Computed values

According to r²SCAN+U, the cesium aluminum chromium fluoride Cs$_2$AlCrF$_6$ [Fm-3m, #225] has a volume per atom of 16.2 Å^3/atom.

At the r²SCAN with independent particles and G0W0's gap, where absorption reaches 1 per μm level, the barium zinc arsenide Ba$_2$ZnAs$_2$ [Ibam, #72] (gap: G0W0, wavelength: 589, thickness: 500) (remark: by direct transitions alone, 0.20 eV above the indirect gap) shows an optical absorption edge taken at α = 1 μm⁻¹ of 1.61 eV.